Computed values

At the OFR2 level, Na3InP2O8 in C2/m shows a calculated max. energy gap near EF of 3.578 eV and a calculated E_LUMO − E_HOMO of 3.578 eV.
According to r2SCAN meta-GGA, a (100) slab of As₄CdGeIn₂ in I4̄2m, #121 (6.0 Å thick layer) has an electron affinity (EA) of 4.4 eV.
According to HSE06 hybrid DFT, N₂Se₂Sr₅ in C2/m, #12 has a calculated direct band gap of 1.690 eV.
According to EV93, the (110) surface of NbPt3Al2 in P4/mmm (8.0 Å film) has a calculated E_gap of 0.0 eV.